Q: What does DFT-r2SCAN give for the (10-11) facet of alpha-Ti (6.6 Å thick film)?
A: The ⟨d_NN⟩ is 2.802 Å, the film thickness (nucleus to nucleus) is 4.670 Å and the min. internuclear distance is 2.792 Å.

Q: What does DFT-r2SCAN give for the (110) facet of HfZr3CN3 [P4mm] (4.6 Å thick film)?
A: The ⟨d_NN⟩ is 2.205 Å, the film thickness (nucleus to nucleus) is 2.412 Å and the min. internuclear distance is 2.102 Å.

Task: estimate the DFT-PBEsol result for the (311) surface of L12 MnPt3 [Pm-3m] (7.0 Å film).
Answer: ⟨d_NN⟩ 2.644 Å, film thickness (nucleus to nucleus) 5.653 Å and min. internuclear distance 2.608 Å

Task: estimate the DFT-r2SCAN result for the (101) facet of Nb4GaGe [P4/mcc] (8.0 Å thick film).
Answer: ⟨d_NN⟩ 2.621 Å, film thickness (nucleus to nucleus) 6.553 Å and min. internuclear distance 2.567 Å

Q: What does DFT-r2SCAN give for the (100) surface of Ru2AlP [Cmcm] (6.1 Å film)?
A: The ⟨d_NN⟩ is 2.326 Å, the film thickness (nucleus to nucleus) is 5.049 Å and the min. internuclear distance is 2.212 Å.

Task: estimate the DFT-r2SCAN result for the (001) facet of Ag4Zn2Ga5 [C2/m] (12.6 Å thick film).
Answer: ⟨d_NN⟩ 2.660 Å, film thickness (nucleus to nucleus) 10.81 Å and min. internuclear distance 2.544 Å

Q: What does DFT-r2SCAN give for the (11-20) facet of La2NiCuGe2 [P-6m2] (6.2 Å thick film)?
A: The ⟨d_NN⟩ is 2.569 Å, the film thickness (nucleus to nucleus) is 4.390 Å and the min. internuclear distance is 2.331 Å.

Q: What does DFT-r2SCAN give for the (11-20) facet of SnSi3CGe3 [R3m] (7.6 Å thick film)?
A: The ⟨d_NN⟩ is 2.219 Å, the film thickness (nucleus to nucleus) is 6.727 Å and the min. internuclear distance is 1.775 Å.

Q: What does DFT-r2SCAN give for the (110) surface of HfNiGe [F-43m] (8.2 Å film)?
A: The ⟨d_NN⟩ is 2.442 Å, the film thickness (nucleus to nucleus) is 6.172 Å and the min. internuclear distance is 2.403 Å.

Q: What does DFT-r2SCAN give for the (010) facet of Cd4S3Se [C2/m] (5.8 Å thick film)?
A: The ⟨d_NN⟩ is 2.679 Å, the film thickness (nucleus to nucleus) is 4.029 Å and the min. internuclear distance is 2.634 Å.

Task: estimate the DFT-PBEsol result for the (010) facet of Fe5As [Cmmm] (17.8 Å thick film).
Answer: ⟨d_NN⟩ 2.426 Å, film thickness (nucleus to nucleus) 15.97 Å and min. internuclear distance 2.416 Å

Q: What does DFT-r2SCAN give for the (010) facet of GeSiC [Cm] (5.0 Å thick film)?
A: The ⟨d_NN⟩ is 1.764 Å, the film thickness (nucleus to nucleus) is 3.619 Å and the min. internuclear distance is 1.354 Å.

Task: estimate the DFT-r2SCAN result for the (001) facet of HfAs [Cmcm] (17.5 Å thick film).
Answer: ⟨d_NN⟩ 2.684 Å, film thickness (nucleus to nucleus) 15.58 Å and min. internuclear distance 2.582 Å

Task: estimate the DFT-r2SCAN result for the (100) facet of BaRuPF [P4/nmm] (10.2 Å thick film).
Answer: ⟨d_NN⟩ 2.425 Å, film thickness (nucleus to nucleus) 8.592 Å and min. internuclear distance 2.264 Å

Q: What does DFT-r2SCAN give for the (11-20) surface of LaRh2CoGa4 [R-3m] (6.2 Å film)?
A: The ⟨d_NN⟩ is 2.530 Å, the film thickness (nucleus to nucleus) is 4.451 Å and the min. internuclear distance is 2.385 Å.

Q: What does DFT-HSE06 give for the (010) facet of Rb4IrO4 [C2/m] (6.5 Å thick film)?
A: The ⟨d_NN⟩ is 2.240 Å, the film thickness (nucleus to nucleus) is 5.144 Å and the min. internuclear distance is 1.906 Å.

Task: estimate the DFT-r2SCAN result for the (001) facet of La2I5 [P21/m] (14.7 Å thick film).
Answer: ⟨d_NN⟩ 3.255 Å, film thickness (nucleus to nucleus) 13.22 Å and min. internuclear distance 3.201 Å

Task: estimate the DFT-PBEsol result for the (010) facet of La5FeAg2 [Pbam] (18.3 Å thick film).
Answer: ⟨d_NN⟩ 2.789 Å, film thickness (nucleus to nucleus) 16.63 Å and min. internuclear distance 2.369 Å

Task: estimate the r²SCAN+rVV10 result for a nanosheet of Ge2Bi2Se5 [P-3m1] (1-layer).
Answer: ⟨d_NN⟩ 2.825 Å, thickness between the outermost atoms 13.51 Å and lattice parameter a 4.055 Å

Q: What does DFT-r2SCAN give for the (100) facet of Sc4SiTe3 [I4/mmm] (8.5 Å thick film)?
A: The ⟨d_NN⟩ is 2.748 Å, the film thickness (nucleus to nucleus) is 6.230 Å and the min. internuclear distance is 2.555 Å.

Q: What does DFT-r2SCAN give for the (110) facet of RhPd5 [P4/mmm] (3.9 Å thick film)?
A: The ⟨d_NN⟩ is 2.649 Å, the film thickness (nucleus to nucleus) is 1.949 Å and the min. internuclear distance is 2.506 Å.

Q: What does DFT-r2SCAN give for the (100) facet of HfV2P [Cmcm] (6.7 Å thick film)?
A: The ⟨d_NN⟩ is 2.429 Å, the film thickness (nucleus to nucleus) is 5.264 Å and the min. internuclear distance is 2.353 Å.

Task: estimate the DFT-PBEsol result for a (001) slab of LaBiO4 (thickness ≈ 10 Å, indices referred to the ordered cell, S substituted for the outermost O).
Answer: ⟨d_NN⟩ 2.168 Å, thickness between the outermost atoms 10.89 Å and shortest interatomic distance between a substituted site and the remainder of the film 2.436 Å

Task: estimate the DFT-r2SCAN result for the (100) facet of CoAgAl2 [I-4m2] (9.1 Å thick film).
Answer: ⟨d_NN⟩ 2.510 Å, film thickness (nucleus to nucleus) 7.684 Å and min. internuclear distance 2.411 Å